Computed values

Crystal  Space group  Method  Electronic DOS in a window of about ±0.4 eV centered on the Fermi energy [states/eV per atom]  Largest atomic spin magnetic moment [μB]
Pd2Co6SiGe3  P3m1  DFT (LDA)  0.954  0.001